Task: estimate the r2SCAN+rVV10 result for Ba6Te5Se (space group C2/m, monoclinic).
Answer: CBM effective mass 0.39 m_e